Simulation summary

Formula, Space group, Theory, Refractive index at 589 nm in a direction 5° from the a axis, Refractive index for 589 nm light polarised parallel to the b-axis, Refractive index at 589 nm nearly normal to the ab plane
U2AgLi3Te6, C2/m, r2SCAN+rVV10 shifted to the HSE06 gap, 2.49, 2.93, 3.07